Simulation summary

| Crystal | Space group | Case | Theory | Remark | Result | experimental value |
|---|---|---|---|---|---|---|
| Bi1 K1 Na1 Nb1 O6 | F-43m | - | r²SCAN | doubtful: the cell and its end members may not have kept one structure | energy relative to the composition-weighted average of K<sub>2</sub>BiNbO<sub>6</sub> and Na<sub>2</sub>BiNbO<sub>6</sub> in their Fm-3m forms 2.068 meV per atom | - |
| Mo1 Ta1 Zr1 | Cmmm | - | EAM (force field) | - | volume per atom 18 A^3/atom | - |
| Ga1 P1 | - | (110) film, ca. 12 Å thick | PW91 | - | ionization potential 5.2 eV | - |
| c-BP | - | - | HSE06@PBE | - | calculated E<sub>gap</sub> 2.0 eV | band gap 2.0 eV (298 K) |
| H2 Sr1 | - | (001) film, approximately 14 Å thick, with F on the outermost H sites | PBEsol | - | thickness t measured between outermost atomic centres 12.93 angstrom; nearest-neighbor distance between a substituted site and the rest of the film 2.374 angstrom | - |
| ordered W<sub>0.5</sub>Mo<sub>0.5</sub>SeTe | Pm | substitutional Ta impurity at the Mo site (Ta<sub>Mo</sub>), 1/4 substitution | LDA | - | calculated widest DOS gap near the Fermi level E<sub>F</sub> 0.773 eV; calculated HOMO-LUMO gap 0.000 eV | - |
| ordered Ge<sub>0.5</sub>Si<sub>0.5</sub>C | R3m | neutral Ge monovacancy (V<sub>Ge</sub>), supercell of 28 atoms | PBE | - | average outward displacement of the defect's nearest neighbors 0.193 angstrom; maximum host-atom displacement 0.195 angstrom | - |
| MnBi2Te4 | - | sheet | PBE | - | ionization potential 3.8 eV | - |
| Rh1 Ti1 | P-6m2 | (11-20)-oriented surface, 5.7 Å thick | PBEsol | - | work function Φ 4.0 eV | - |
| Cr1 S8 Sn2 W1 | Pmm2 | sheet, 1 layer thick | r²SCAN | - | near-Fermi-level density of states (DOS, window half-width ≈ 0.2 eV) 0.392 states/eV per atom | - |
| ZrCuSiAs | P4/nmm | Ta substituting for Zr, 1 in 8 | WC | - | near-Fermi-level density of states (DOS, window half-width ≈ 0.4 eV) 0.228 states/eV per atom | - |
| rock salt PbSe | - | (001)-oriented surface, 9.2 Å thick | PW91 | - | ionization potential 4.4 eV | - |